| compound | symmetry | system | functional | remark | result |
|---|---|---|---|---|---|
| Pb$_2$ZrTaO$_6$ | P4/mmm | -0.75% equibiaxial strain in (001) | DFT (r2SCAN) | - | DOS near E$_F$ (about ±0.2 eV) 0.440 states/eV per atom; E(ε) − E(0) 2.104 meV atom⁻¹; average in-plane stress (tensile positive) -2.929 GPa |
| MgAl3 | Cmmm | +3% biaxial strain in the (001) plane, other dimensions held | DFT (PBEsol) | - | DOS near E$_F$ (about ±0.2 eV) 0.421 states/eV per atom; average in-plane stress (tensile positive) 4.009 GPa |
| delta-Ni$_2$Al$_3$ | P$\bar{3}$m1 | - | LDA (VWN) | - | DOS near E$_F$ (about ±0.2 eV) 0.274 states/eV per atom |
| BAlAsSb | Pmm2 | on the lattice of BAlPSb | DFT (PBE) | - | DOS near E$_F$ (about ±0.2 eV) 0.247 states/eV per atom; mean Fermi velocity ⟨v$_F$⟩ 5.216 10⁵ m/s |
| CoPdGe2Si2 | R-3m | - | RPBE | - | DOS near E$_F$ (about ±0.2 eV) 0.329 states/eV per atom |
| CdI2-type palladium ditelluride | - | keeping the NiTe$_2$ lattice | rev-vdW-DF2 | - | DOS near E$_F$ (about ±0.2 eV) 0.485 states/eV per atom |
| Cs2AgAuCl6 | Fm-3m | - | LAK | - | DOS near E$_F$ (about ±0.2 eV) 0.233 states/eV per atom |
| Zr6CN3 | R3 | -4.5% biaxial strain in the (0001) plane, other dimensions held | DFT (PBE) | - | DOS near E$_F$ (about ±0.2 eV) 0.594 states/eV per atom; E(ε) − E(0) 95.11 meV atom⁻¹; average in-plane stress (tensile positive) -25.12 GPa |
| InH2F | P4/mmm | - | WC | - | DOS near E$_F$ (about ±0.2 eV) 0.072 states/eV per atom |
| FeBiI | Pmn2$_1$ | - | DFT (r2SCAN) | doubtful: the average over energy may be far from the value at the Fermi level itself, and can even change the other way | DOS near E$_F$ (about ±0.2 eV) 0.422 states/eV per atom; spin polarization near the Fermi level -11.70 % |
| IrMn | P4/mmm | uniaxially strained by +3% along [110] | DFT (PBE) | - | DOS near E$_F$ (about ±0.2 eV) 0.933 states/eV per atom; mean Fermi velocity ⟨v$_F$⟩ 5.090 10⁵ m/s; spin polarization near the Fermi level 17.54 % |
| NiCu | Cmmm | - | DFT (PBE) | doubtful | DOS near E$_F$ (about ±0.2 eV) 0.911 states/eV per atom |
| InVTe4 | P-6m2 | - | PBE+D3(BJ) | doubtful | DOS near E$_F$ (about ±0.2 eV) 0.845 states/eV per atom |
| Ti$_3$NbIrCu$_5$ | Amm2 | under 8 GPa | DFT (PBEsol) | - | DOS near E$_F$ (about ±0.2 eV) 0.542 states/eV per atom |
| ReSSe | P-3m1 | +2% biaxial strain in the (0001) plane | PBE+D3(BJ) | - | DOS near E$_F$ (about ±0.2 eV) 0.708 states/eV per atom; average in-plane stress (tensile positive) 1.754 GPa |
| In$_2$SbCl | R$\bar{3}$m | under 2 GPa | PW91 | - | DOS near E$_F$ (about ±0.2 eV) 0.525 states/eV per atom |
| ThPb | R$\bar{3}$m | - | DFT (r2SCAN) | doubtful | DOS near E$_F$ (about ±0.2 eV) 0.754 states/eV per atom |
| LuYOsMg | F$\bar{4}$3m | uniaxially strained by +1.6% along [110] | WC | - | DOS near E$_F$ (about ±0.2 eV) 0.593 states/eV per atom; mean Fermi velocity ⟨v$_F$⟩ 4.612 10⁵ m/s |
| WC-type tungsten mononitride | - | (0001)-plane biaxial strain: +3%, cell clamped out of plane | DFT (PBE) | - | DOS near E$_F$ (about ±0.2 eV) 0.564 states/eV per atom; mean Fermi velocity ⟨v$_F$⟩ 6.457 10⁵ m/s; E(ε) − E(0) 43.98 meV atom⁻¹; average in-plane stress (tensile positive) 21.17 GPa |
| Mn$_3$Fe$_3$Sn$_2$N$_2$ | P$\bar{4}$m2 | - | DFT (r2SCAN) | - | DOS near E$_F$ (about ±0.2 eV) 0.799 states/eV per atom; spin polarization near the Fermi level -32.30 %; largest single-site spin moment (m$_{max}$) 3.110 Bohr magnetons |
| Nd$_2$MnO$_4$ | I4/mmm | - | LDA+U | doubtful: the cells may be in different spin or electronic states, so their differences needn't come from the stated change | DOS near E$_F$ (about ±0.2 eV) 0.428 states/eV per atom; spin polarization near the Fermi level -66.95 %; largest single-site spin moment (m$_{max}$) 3.143 Bohr magnetons |
| HfZr2Ti2N5 | R3m | +1.5% biaxial strain in the (0001) plane | DFT (PBEsol) | - | DOS near E$_F$ (about ±0.2 eV) 0.388 states/eV per atom; average in-plane stress (tensile positive) 6.883 GPa |
| HfZrSi2 | Cmmm | on the lattice of HfTiSi2 | DFT (PBEsol) | - | DOS near E$_F$ (about ±0.2 eV) 0.412 states/eV per atom; mean Fermi velocity ⟨v$_F$⟩ 4.949 10⁵ m/s |
| Sr2RuNbO6 | P4/mmm | +1% uniaxial strain along [110] | PW91 | - | DOS near E$_F$ (about ±0.2 eV) 0.238 states/eV per atom; largest single-site spin moment (m$_{max}$) 0.876 Bohr magnetons |